Simulation summary

According to HSE06 hybrid DFT, tetragonal BaCuIn3 in I-4m2 has a lowest zone-center optical phonon frequency (negative if imaginary) of 24.14 1/cm. According to HSE06 hybrid DFT, tetragonal PtAuZn in I4mm has an E_form of -0.4 eV per atom. According to PBEsol+D3, tetragonal Cs2SnCl5I in I4mm has an electron effective mass of 0.43 m_e. According to PET-OMat-S (machine-learned potential), orthorhombic ZrRhPdCu in Pmmm has an incompressibility of 170 GPa.